First-principles data

the Cl-decorated V_O near the interface between SiO₂ and the polar GaN surfaces (0.7 Å deep in a-SiO₂ on Ga-face GaN (0001), interface 1) was studied in HSE06 (remark: one site in one model; a metastable level; this method missed its lab check), where its +1/0 CTL relative to the GaN VBM equals 3.05 eV.